Crystal & System & Method & Remark & log10 k$_{fwd}$ (s⁻¹) at 200 °C & log10 k$_{fwd}$ (s⁻¹) at 300 °C & log10 k$_{fwd}$ (s⁻¹) at 400 °C \\
\hline
(CH$_{3}$)$_{3}$CNH$_{2}$* → CH$_{3}$C(CH$_{2}$)(CH$_{3}$)NH$_{2}$* + H*, Ir(111), 2.5 Me-amd nm⁻² precoverage & 1.61 nm² cell, Me-amd: N,N'-dimethylacetamidinate & harmonic transition-state theory on optB88-vdW//rev-vdW-DF2 & the same calculation in rev-vdW-DF2 missed its lab check on clean surfaces' barriers; may be too fast, as any rise to the separated fragments isn't counted & 4.2 & 5.6 & 6.7 \\